With r²SCAN+U, we obtain for FeTlF6 (space group P-31c) a mean Bader charge (Tl) of 2.01 e, a mean Bader charge (Fe) of 2.17 e and a mean Bader charge (F) of -0.70 e. With DFT (r2SCAN), we obtain for Y2Si4CN6 (space group P21/c) a mean Bader charge (Y) of 2.14 e, a mean Bader charge (Si) of 3.10 e, a mean Bader charge (C) of -2.94 e and a mean Bader charge (N) of -2.29 e. With r²SCAN+rVV10, we obtain for AgGdSrTe2Se (space group Cmcm) a mean Bader charge (Ag) of 0.06 e, a mean Bader charge (Sr) of 1.51 e, a mean Bader charge (Gd) of 1.78 e, a mean Bader charge (Te) of -1.10 e and a mean Bader charge (Se) of -1.14 e. With DFT (r2SCAN), we obtain for Zr4BS3 (space group Cmmm) a mean Bader charge (Zr) of 1.66 e, a mean Bader charge (B) of -2.19 e and a mean Bader charge (S) of -1.49 e. Calculations on Cu4SnSb (space group F-43m) with DFT (r2SCAN) yield a mean Bader charge (Cu) of -0.08 e, a mean Bader charge (Sn) of 0.31 e and a mean Bader charge (Sb) of 0.01 e. Calculations on AlIr4Sc3 (space group Pmmm) with DFT (r2SCAN) yield a mean Bader charge (Sc) of 1.63 e, a mean Bader charge (Ir) of -1.74 e and a mean Bader charge (Al) of 2.08 e. Calculations on PaCu2Cs2S4 (space group C2/m) with r²SCAN+rVV10 yield a mean Bader charge (Cs) of 0.77 e, a mean Bader charge (Cu) of 0.47 e, a mean Bader charge (Pa) of 2.12 e and a mean Bader charge (S) of -1.15 e. Calculations on La3N2S (space group P-3m1) with DFT (r2SCAN) yield a mean Bader charge (La) of 1.70 e, a mean Bader charge (N) of -1.85 e and a mean Bader charge (S) of -1.39 e.